DFT results

| crystal | space group | case | method | remark | result |
|---|---|---|---|---|---|
| CaAs2 | P21/m | at 300 K | r²SCAN | - | κ_L,a 2.3 W m-1 K-1; κ_L,b 5.8 W m-1 K-1; c-axis phonon thermal conductivity k_ph 2.1 W m-1 K-1 |
| CaCu₃Sn₄O₁₂ | Im3̄ | - | r²SCAN | - | highest phonon frequency ω_max 713 cm^-1; maximum longitudinal phonon frequency at the Gamma point 708 cm^-1; average phonon frequency 350 cm^-1; Debye temperature from the mean phonon frequency 671 K; maximum phonon gap width Δω_max 30 cm^-1; zero-point energy 65.1 meV atom⁻¹ |
| Zn₃GaB₆PO₁₂ | R3m | - | r²SCAN | - | root-mean-square displacement of Zn along one axis at 298 K 0.073 angstrom; root-mean-square displacement of Ga along one axis at 298 K 0.064 angstrom; root-mean-square displacement of B along one axis at 298 K 0.061 angstrom; root-mean-square displacement of P along one axis at 298 K 0.071 angstrom; root-mean-square displacement of O along one axis at 298 K 0.066 angstrom |
| Mg₂Pt₃O₈ | C2/m | - | r²SCAN | - | static relative permittivity 9 |
| Ho₃CuSiS₇ | P6₃ | - | r²SCAN | signs depend on the cell's orientation | electrooptic constant r33 -1.31 pm/V; electrooptic constant r13 0.87 pm/V; electrooptic constant r51 0.04 pm/V; electrooptic constant r41 -0.01 pm/V |
| BaLa₂Te₄ | Cmcm | - | HSE06 | - | ε_inf 6.93; index of refraction (n) 2.63; birefringence magnitude 0.048; R (below E_g) 0.202; electronic polarizability volume 43.6 Å³ per formula unit |
| 2H-CuFeO2 | P63/mmc | at 600 K | r²SCAN+U | - | cubic force at classical thermal amplitudes (% of harmonic) 26; percentage contribution of four-phonon processes to the scattering of heat-carrying phonons 22; percent of lattice heat conduction due to interband phonon tunneling 4 |
| BaCaAl₄O₈ | Imm2 | at T = 600 K | r²SCAN | - | κ_ph 2.6 W m-1 K-1; phonon thermal conductivity of the isotopically pure crystal 2.6 W m-1 K-1; phonon thermal conductivity κ_ph in grains of size 100 nm 2.3 W m-1 K-1; phonon thermal diffusivity 0.91 mm²/s; constant-volume volumetric heat capacity ρc_v 2.82 MJ/(m³ K); specific-heat-weighted anharmonic phonon linewidth in percent of frequency 3.4 |